With HSE, we obtain for Sr2FeCuO6 (space group R-3, no. 148) (remark: doubtful) a heat of formation of -1.60 eV per atom.

With DFT-LDA, we obtain for RbKZn2As2 (space group P-3m1) a heat of formation of -0.43 eV per atom.